Calculated properties

epsilon-InSe in P-6m2, Au substituting for Se (site 1 of 2), 1 in 16 | HSE06+D3(BJ) | calculated gap between filled and empty levels: 0.000 eV
cubic Ra₂FeTaO₆ in Fm-3m, cubic, neutral O-site vacancy, calculated in a cell of 40 atoms | DFT-HSE06 (remark: not the ground state) | calculated gap between filled and empty levels: 0.000 eV | net spin moment of the cell: 18 μB | largest spin moment on one atom: 4.102 μB
tetragonal TiS₂ (titanium disulphide) in I4₁/amd, tetragonal, In atom occupying a Ti lattice site, 1/8 substitution | LDA+SOC | calculated gap between filled and empty levels: 0.000 eV
In5Ga3Te4Se4 in Pm, S substituting for Te (site 4 of 4), 1 in 8 | TASK | calculated gap between filled and empty levels: 1.250 eV